Computed values

- bare Si(100) slab with p(2×2) dimer buckling, surface Si atom (bonded to 3 Si, and to O of the adsorbate; 0.5 Å below the adsorbate-free surface's top heavy atom) beside intact adsorbed H2O2, θ = 0.85 nm⁻²: r2SCAN+rVV10 (remark: at best metastable, as a reacted form is lower) min. Si-Si bond distance 2.35 angstrom, length of the longest silicon–silicon bond 2.39 angstrom, interatomic distance of the Si-O bond (substrate to adsorbate) 1.92 angstrom